Computed values

GGA-PBEsol run on iron palladium (FePd) [P4/mmm, #123], (001) cleavage, L1_0 structure, cleaved between layers 1.86 Å apart into Fe- and Pd-terminated surfaces finished: normal traction T_n at rigid opening δ = 1.4 Å = 17.7 GPa, normal traction T_n at rigid opening δ = 1.9 Å = 9.77 GPa, normal traction T_n at rigid opening δ = 2.6 Å = 3.67 GPa, normal traction T_n at rigid opening δ = 3.6 Å = 0.64 GPa
DD-PBE0 on HSE06 geometries run on monoclinic hafnium(IV) oxide, Br substitutional on O (Br_{O}), charge 0, spin 1/2, on the O site with 3 Hf at a mean 2.08 Å, about C1 symmetry, nucleus: Hf with 6 O at 2.08 to 2.24 Å and 1 Br at 2.49 Å, with the most spin (remark: hardly checked against measurements for such a metal; the orbital term is left out, and may be large; the isotropic part lacks core polarization) finished: isotropic component of the ¹⁷⁷Hf hyperfine tensor = -22.5 MHz, ¹⁷⁷Hf dipolar HFC A_dip (A∥ = A_iso + 2A_dip) = -7.43 MHz
TASK on r2SCAN geometries run on GaAlAs2 (P-4m2) with S on 6.25% of the As sites (1.4×10²¹ cm⁻³), ordered alloy, periodic array of neutral dopants, at the undoped r2SCAN lattice, no spin-orbit coupling (remark: not checked against measurements) finished: number of free electrons per dopant atom = 1
PBEsol + Landauer transport run on N at the Σ5 (210)[001] symmetric tilt grain boundary in bcc W, interstitial, 1.11 solute atoms per nm² (remark: the same calculation in r2SCAN missed its lab check on pure metals' clean boundaries; the functionals differ widely on the added resistance; may not be converged) finished: solute-induced increase in specific grain boundary resistance = -0.040 fΩ m², resistance-area product = 1.29 fΩ m², average reflection probability R = 54.7 %, areal Landauer conductance = 0.4233 ×10¹⁵ S/m²
RPBE//rev-vdW-DF2 run on Al(CH3CH(CH2)CH3)(EtCp)(ads) → Al(CH3CH(CH2)CH3)(ads) + EtCp(ads) on RuAl(110) (mixed Al/Ru termination) (remark: this method puts whole depositions too far uphill; an adsorbate's ring lies on the surface, and has nearly left its metal) finished: ΔE_rxn (species adsorbed separately) = -0.62 eV
rev-vdW-DF2 run on α-cristobalite SiO2(101) with 4.9 single silanols per nm², band of the O-H stretch of weakly hydrogen-bonded OH bonded to Si (the lower in wavenumber of 2 such; one mode per cell) at the reacting site after the step O-H* + BCl3 → O-BCl2* + HCl, 1.6 nm² cell (remark: such values missed their lab check in r2SCAN+rVV10; the product may have lower forms) finished: harmonic frequency ω = 3541 cm^-1
rev-vdW-DF2 run on β-Si3N4(0001) with 6.0 NH2/nm² and 6.0 NH/nm², band of the antisymmetric Hf-N stretch of NH2 bonded to Hf (mixed with the rock of NH2 bonded to Hf; the lower in wavenumber of 2 such; one mode per cell) at the reacting site after the step N-H* + N-Hf(NH2)3* → (N)2Hf(NH2)2* + NH3 (earlier: HfCl4 binds at N-H and loses Cl as HCl, then NH3 replaces the grafted group's Cl with NH2, releasing HCl (three times)), 1.5 nm² per periodic cell (remark: the product may have lower forms) finished: average interatomic distance in the bonds that stretch = 2.108 angstrom
r2SCAN+rVV10 run on rutile TiO2 with 1 Lu_Ti and 1 H_i per 16-f.u. cell, lowest-energy config. found, stress σ = 0, s.g. P1 (remark: not checked against measurements; the rutile cell can't hold a distortion that may lower it) finished: average length of the bonds to titanium = 1.951 angstrom, shortest bond distance involving titanium = 1.845 angstrom, effective number of nearest neighbors around Ti = 5.8, maximum Ti displacement from the ideal position = 0.21 angstrom, average length of the bonds to lutetium = 2.142 angstrom, shortest bond distance involving lutetium = 2.134 angstrom
HSE06 ΔSCF on r2SCAN geometries run on zinc-blende GaP [F-43m], Mg on Ga's site next to N on P's site, charge -1, atom: Mg with 1 N at 2.11 Å and 3 P at 2.52 Å, part of the defect (remark: such values missed their lab check, which had only other elements; one k-point can split like atoms by about 0.3 eV; the frozen core may make Mg's shifts 10 to 20% too large) finished: Mg 2p core-level shift with respect to Mg_Ga in the -1 charge state = 0.56 eV
G₀W₀@r2SCAN + r2SCAN+rVV10 relaxation energies run on Ge4Se3S [P-1, #2], Rh substitutional on Ge (Rh_{Ge}), ordered alloy, Wyckoff 2i, site coordination 1 S + 2 Se, d_avg = 2.53 Å (remark: less sure for a partly filled d or f shell; a charge may not be stable; not converged with the cell's size; not checked against measurements) finished: triple acceptor level (3-/2-) above E_v = 1.29 eV
rev-vdW-DF2 run on uncovered (110) surface of SnO2 with the rutile structure, ordered monolayer of the thiol C7H8S (R-SH → RS* + H*, R = benzyl, H* on a surface anion), packing density 3.11 molecules/nm², 2 per supercell (remark: this kind of calculation missed its lab check; sensitive to the slab's thickness; such changes were mostly too negative) finished: work function shift relative to the uncoated surface, from the vacuum potential step in the absence of band bending = -1.33 eV
HISS run on interstitial H near SiO2 on Si-strained Si0.5Ge0.5(001), d = 1.1 Å from interface 2 into a-SiO2, bonding: 2 Si (q = +1), 1 Si (q = -1) (remark: one site in one model; shallow levels aren't counted; its rebonding leaves an atom further out short of a bond; its depth differs with its charge) finished: energetically favoured charge state with E_F at the top of the Si0.5Ge0.5 valence band = 1 e, stable charge state for the Fermi level at the Si0.5Ge0.5 conduction band minimum = -1 e
PBEsol ΔSCF on r2SCAN+rVV10 geometries run on clean amorphous InGaZnO4 surface, C atom (bonded to H and 2 C; one of 5 alike) of intact adsorbed aniline, θ = 0.86 nm⁻² (remark: not checked against measurements; one small patch, and a learned potential made the glass) finished: C 1s core-level shift (CLS) vs. C bonded to H and 2 C in gas-phase aniline, averaged over 5 such atoms = 0.80 eV
HSE06 on r2SCAN geometries run on amorphous indium-gallium oxide (1:5 In:Ga), O atom (bonded to 1 In and 2 Ga; 2.98 Å from the defect) at an O vacancy holding one H (charge +1; as H on metal; the missing O was bonded to 1 In and 2 Ga; nearest metals Ga at 1.6 Å, In at 2.3 Å, Ga at 2.7 Å, Ga at 2.9 Å and Ga at 3.2 Å) (remark: such values missed their lab check; a learned potential made the glass; includes a lasting rearrangement of the glass) finished: ¹⁷O quadrupolar coupling constant C_Q = 6.68 MHz
HSE06 on r2SCAN geometries run on amorphous gallium-zinc oxide (1:1 Ga:Zn), Zn atom (bonded to 4 O; 3.93 Å from the defect) at an O vacancy (charge +2; the missing O was bonded to 1 Ga and 2 Zn; nearest metals Ga at 2.3 Å, Zn at 2.4 Å, Zn at 2.9 Å, Ga at 2.9 Å and Ga at 3.1 Å) (remark: such values missed their lab check; a learned potential made the glass) finished: nuclear quadrupole coupling constant C_Q of ⁶⁷Zn = -32.9 MHz
PBEsol ΔSCF on r2SCAN+rVV10 geometries run on pristine Cu(110), C atom (in CO; bonded to O, and to Cu of the surface) of the adsorbed product of the step CoCp(CO)2 → Co(C5H5)(CO)* + CO*, θ = 0.93 nm⁻² (remark: its lab check passed, but had no case like this; the product may have lower forms) finished: C 1s BE (vs. E_F, one-point calibration to experiment) = 286.18 eV